crystal; functional; remark; thermochemical threshold energy at 0 K [eV]
neutral loss of NH2 on electron ionization of gaseous IrF3(NH2) (products: IrF3⁺ + NH2 + 2 e⁻); PBE0-D3(BJ)//ωB97X-D3(BJ); "not checked against measurements; includes a large, rough spin-orbit shift; a ground state's spin is unsure"; 13.93